Crystal; Space group; Case; Functional; Result
SnSiO4; Cmmm; -1% biaxial strain in the (001) plane; PBE; theoretical minimum direct band gap 1.986 eV
monoclinic Ga2O3; -; -; PBEsol; "shortest O–X distance (X in the first shell) 1.839 Å; longest O–X distance (X = first-shell neighbor) 2.080 Å"